crystal, symmetry, system, theory, remark, result
a-GeSe, -, "reaction Ge-Ge + H2 → Ge-H + H-Ge of one molecule with one Ge-Ge bond, at one 2.7 Å bond picked for a low transition state, with the attacked Ge bonded to 3 Se and 1 Ge, and the leaving Ge to 2 Se and 2 Ge at angles of 101°, 113° and 127° to the bond, before the molecule comes", r2SCAN+rVV10, a learned potential made the glass, Bader effective charge of the Ge being attacked 0.68 e; Bader charge of the leaving germanium 0.53 e
non-crystalline Ga-Zn oxide of metal composition Ga:Zn = 1:5, -, "H atom (neighbours Zn at 1.64 Å (which has 3 O), Zn at 1.72 Å (3 O); nearest O at 2.30 and 2.62 Å) at interstitial H (charge -1; as H on metal; nearest metals Zn at 1.6 Å, Zn at 1.7 Å, Zn at 3.1 Å, Zn at 3.5 Å and Ga at 3.5 Å)", HSE06 on r2SCAN geometries, "such values missed their lab check, which had only other elements; a learned potential made the glass; usually not the lowest form at this charge; includes a lasting rearrangement of the glass", C_Q (e²qQ/h) of ²H 0.046 MHz; electric field gradient asymmetry parameter 0.85
(0001) face of beta-Si3N4 carrying 6.0 NH2 sites and 6.0 NH sites per nm², -, "band of the twist of NH2 bonded to Hf and Si (mixed with the rock of NH2 bonded to Si; the higher in wavenumber of 2 such; one mode per cell) at the reacting site after the step N-H* + N-Hf(NH2)3* → (N)2Hf(NH2)2* + NH3 (earlier: HfCl4 binds at N-H and loses Cl as HCl, then NH3 replaces the grafted group's Cl with NH2, releasing HCl (three times)), 1.5 nm² supercell", DFT-PBEsol, "not checked against measurements; the product may have lower forms; rough, from few k-points", in-plane infrared intensity I_x + I_y per cell 47 km/mol
"HCHO* → CH2* + O* on Ir(111) with 2.5 nm⁻² of preadsorbed N,N'-dimethylacetamidinate", -, "1.61 nm² cell, Me-amd: N,N'-dimethylacetamidinate", harmonic transition-state theory on r2SCAN+rVV10//rev-vdW-DF2, the same calculation in rev-vdW-DF2 missed its lab check on clean surfaces' barriers; any barrier to entering the layer is left out, "log10 of the reactive sticking probability at 300 °C, assuming no blocking by the layer -2.6"
Rh(211) step surface with an atomic H adlayer, -, 15.5 H/nm², r2SCAN+rVV10 on rescaled rev-vdW-DF2 geometries, the same calculation in rev-vdW-DF2 missed its lab check on pure metals; the slab may have a lower magnetic state, "E_ads per H atom (reference ½ H2 gas, exothermic < 0) -0.57 eV"
amorphous oxide with a metal composition of In:Ga:Zn = 1:2:1, -, "O atom (bonded to 2 In and 1 Ga; 1.85 Å from the defect) at interstitial H (charge +1; as a hydroxyl; nearest metals Ga at 2.3 Å, Ga at 2.4 Å, In at 2.8 Å, Ga at 2.9 Å and In at 3.0 Å)", DFT (r2SCAN), "such values missed their lab check; a learned potential made the glass; includes a lasting rearrangement of the glass; the sign means little, as η is near 1", ¹⁷O quadrupole coupling C_Q (eQV_zz/h) -4.36 MHz; electric field gradient asymmetry parameter 0.96
zinc-blende gallium(III) phosphide, F-43m, "Te at the P position neighboring a Ga vacancy defect, ground-state structure at each charge state q", DD-r2SCAN, the spin is unsure; not checked against measurements, "minimum principal component of the elastic dipole tensor for q = 0 (positive = expansive) 0.6 eV; intermediate eigenvalue of the elastic dipole tensor in charge state 0 (positive for lattice expansion) 1.7 eV; elastic dipole tensor, max. principal value (q = 0, > 0 for expansion) 5.1 eV"
H_i near the Si3N4/GaN interfaces (polar faces of GaN), -, "2.3 Å from interface 1 on the GaN side, Ga-polar GaN(0001)/Si3N4, bound to 1 N in the +1 charge state and 2 Ga in the -1 state", TASK, one site in one model; a metastable level in HSE06; the same calculation in HSE06 missed its lab check, "E(0/-1) − E_V, with E_V of GaN 1.34 eV"
an extra O atom in amorphous Hf41Si11N48, -, "in one cell, at the highest saddle of the easiest endless path, with nearby atoms Si 1.90, Hf 2.02, Hf 2.15 Å away, without zero-point energy", DFT (r2SCAN), "not checked against measurements; the glass itself settled at a saddle, which makes this unsure; for H in metallic glasses such barriers are mostly above the measured ones; a learned potential made the glass", per-atom permeation barrier with respect to gaseous triplet O2 -2.62 eV
bilayer of α-In2Se3-type Al2Se3 (fourfold side down) in AbBcA BcCaB stacking, -, "stacking sequence read from the bottom up, capital letters denote anions", rev-vdW-DF2, "not checked against measurements; rough, as the gap is nearly or fully closed", E_VBM − E_vac (top side) -6.631 eV; vacuum-aligned CBM (top-side vacuum reference) -6.538 eV
IrAl3, P63/mmc, "Na3As structure, under uniaxial tensile stress along [2-1-10]", DFT (r2SCAN), past the first instability in r2SCAN, smallest iridium–aluminum separation at maximum stress between atoms that were neighbours at zero strain 2.45 Å; maximum Ir–Al bond length at peak stress (bonds as defined in the unstrained crystal) 3.22 Å; minimum Al–Al distance at maximum stress among atoms that are neighbors in the unstrained crystal 2.66 Å; longest Al–Al bond length at peak stress (bonds as defined in the unstrained crystal) 3.14 Å
unpassivated (110) face of rutile-structured SnO2, -, "ordered monolayer of the phosphonic acid C2H7O3P (R-PO(OH)2 → RPO3H* + H*, R = ethyl, H* on a surface anion), 2.33 molecules per square nanometre, with 1 in the computational cell", BEEF-vdW on rev-vdW-DF2 geometries, "this kind of calculation missed its lab check; sensitive to the slab's thickness; such changes were mostly too negative; protons moved, so the layer isn't quite the equation's product", "surface-dipole contribution to the work function change on coating (vacuum-level step, no band bending) -1.29 eV"